Computed values

Calculations on the (10-11) surface of CoRh (R-3m, #166) (t_film = 9.0 Å) with DFT-LDA yield a work function of 5.17 eV. With DFT (PBE), we obtain for tetragonal AuCl₃Cs perovskite (I4/mmm, #139) a calculated widest gap near the Fermi level of 1.265 eV and a calculated gap between filled and empty levels of 0.486 eV. Calculations on NaLiY2Se4 (C2/m) with DFT (PBEsol) yield a lattice constant a of 13.46 Å, a lattice constant b of 4.051 Å, a lattice constant c of 7.016 Å, a density of 4.612 g/cm³, a mean distance to the nearest neighbour of 2.845 Å and a β of the conventional cell of 99.86 °. With DFT (PBEsol), we obtain for the (100) surface of B31 NiSi (t_film = 7.8 Å) a work function of 4.90 eV. Experimentally, NiSi (Pnma) has a work function of 4.7 eV. With DFT (PBEsol), we obtain for Cu_Mg in F₂Mg (Pa-3, #205) (25% Cu-doped) a net spin moment of the cell of 1 μB and a largest spin moment on one atom of 0.730 μB. With DFT (PBE), we obtain for Ge3Sn2SiN8 (R-3m) a calculated widest gap near the Fermi level of 1.470 eV and a calculated gap between filled and empty levels of 1.470 eV. Calculations on zinc-blende AlP with DFT (PBE) (remark: doubtful: it includes the strain energy of another functional's geometry) yield an energy of formation of -0.63 eV/atom. In the lab, it shows a formation enthalpy of -164.4 kJ/mol, or -0.8519 eV/atom (cubic, 298 K). Calculations on NbTiC2 (P4/mmm) with DFT (PBE) yield a density of states within about 0.4 eV of the Fermi level of 0.311 states/eV per atom.